Simulation summary

When the etch step (*O)3Si(OH) + HF(g) + H2O(g) → (*O)2SiF(OH) + *OH + H2O(g) (HF breaking the Si-O back bond, with H2O as the proton's relay) on amorphous SiO$_{2}$ bearing 2.1 trimethylsiloxy groups and 2.1 OH groups per nm² (reacting Si initially has O nearest neighbors at 1.60, 1.61, 1.62 and 1.65 Å and loses its bond to the one at 1.61 Å, 1.45 nm² cell) is calculated with RPBE//r2SCAN+rVV10 (remark: r2SCAN+rVV10 missed its lab check on barriers; a higher saddle may lie on the way; a lower path may exist; one patch of a glass that a learned potential made; one site of one small amorphous model; the product is barely a minimum), the backward barrier from the surface-bound products is 0.06 eV.
We ran harmonic transition-state theory on rev-vdW-DF2 on cleavage of Si$_{2}$H$_{6}$* into SiH$_{3}$SiH$_{2}$* + H* on a tetragonal MoSi$_{2}$(112) slab terminated by Si and pre-covered by 9.7 CO per nm² (in-plane cell area 1.24 nm²) (remark: this method missed its lab check on clean surfaces' barriers; the surface itself rearranges; the layer has a lower arrangement that the search missed; the layer rearranges into a higher form than its reference, and a lower one may exist; may include a further rebuilding of the surface; a lower path may have been missed) and found that its log₁₀ of the forward rate constant k$_{f}$ (s⁻¹) at 200 °C is -12.6, its log₁₀ of the forward rate constant k$_{f}$ (s⁻¹) at 300 °C is -8.3 and its log₁₀ of the forward rate constant k$_{f}$ (s⁻¹) at 400 °C is -5.3.
When monolayer PtSSe on monolayer ZrS$_{2}$, Se-Pt-S from the bottom, in AbC BcA stacking (bottom-up stacking notation, uppercase anions, strained into a commensurate 1×1 cell) is calculated with rev-vdW-DF2 with spin-orbit coupling (remark: not checked against measurements), the vacuum-aligned VBM (upper-side vacuum as zero, at 0.41 of the Γ-to-K path) is -6.429 eV, the layer 1 character of the valence-band maximum (bottom layer = 1) is 1 %, the layer 2 character of the valence-band maximum (bottom layer = 1) is 99 %, the CB edge position (M point) vs. top vacuum level is -6.116 eV, the layer-projected weight of the conduction band minimum (CBM) on layer 1 from the bottom is 99 % and the layer-projected weight of the conduction band minimum (CBM) on layer 2 from the bottom is 1 %.
When anion-site P-doped (4.17%) layered hexagonal Al$_{0.75}$Sc$_{0.25}$N, constrained flat (stress-free, Al$_{36}$Sc$_{12}$P$_{2}$N$_{46}$ SQS supercell, one configuration) is calculated with r2SCAN+rVV10 (remark: not checked against measurements), the a-axis lattice constant is 3.418 Å and the lattice parameter c is 4.336 Å.